Compound  System  Theory  Remark  ¹⁷O C_Q [MHz]  ηQ
amorphous phase of InGaZnO4 (3 K/ps quench)  O atom (bonded to 3 Ga; 2.48 Å from the defect) at interstitial H (charge -1; as H on metal; nearest metals Zn at 1.6 Å, Ga at 2.0 Å, Zn at 2.2 Å, Zn at 2.8 Å and Ga at 2.9 Å)  r2SCAN meta-GGA  such values missed their lab check; a learned potential made the glass; usually not the lowest form at this charge  6.27  0.52